Calculated properties

## slab of Pca2_1 Hf0.5Zr0.5O2(001) in contact on both sides with the Si face of short-circuited CoSi2(001) electrodes, 8 cation planes thick, ordered alloy, fluorite-type CoSi2 strained to fit the film, abrupt single-domain model, polarization counted from cubic fluorite, with 1/2 O added and 1/2 H added for each outermost cation at its top interface, polarized toward the top interface, planes counted from the interface that the polarization points away from
r2SCAN+rVV10 results
remark: not checked against measurements; the electrode is strained by up to 5.1%; an electrode reconstructed
mean cation Bader charge q_Bader in cation plane 7: 2.67 e
mean cation Bader charge q_Bader in cation plane 8: 2.60 e

## shorted FeCAP made of (001)-oriented Pca21 Hf0.5Zr0.5O2 and (111)-oriented, nitrogen-terminated TiN electrodes, 10 cation planes, ordered alloy model, TiN in the rock-salt structure strained to fit the film, abrupt interfaces with a single polar domain, P counted from cubic fluorite, plane numbering from the interface the polarization is directed away from
r2SCAN+rVV10 results
remark: not checked against measurements; an electrode reconstructed
mean cation Bader charge q_Bader in cation plane 7: 2.67 e
mean cation Bader charge q_Bader in cation plane 8: 2.67 e
mean cation Bader charge q_Bader in cation plane 9: 2.67 e
mean cation Bader charge q_Bader in cation plane 10: 2.60 e